## CdSiP2 chalcopyrite (110) surface, film thickness 10.0 Å
r2SCAN+D4 results
ionization energy: 5.62 eV

## orthorhombic LaTaO4 (110) surface, film thickness 7.6 Å
DFT-PBEsol results
ionization energy: 5.82 eV

## Sr2OPo (100) surface (P4/nmm, #129), film thickness 9.6 Å
r2SCAN+D3(BJ) results
ionization energy: 3.74 eV

## ordered MgSe0.5Te0.5 (11-20) surface (R3m, #160), film thickness 19.7 Å
DFT-r2SCAN results
ionization energy: 5.95 eV